First-principles data

formula & symmetry & functional & calculated least direct gap [eV] \\
\hline
Na$_2$MgSiS$_4$ & Pc & hybrid DFT (HSE06) & 4.50 \\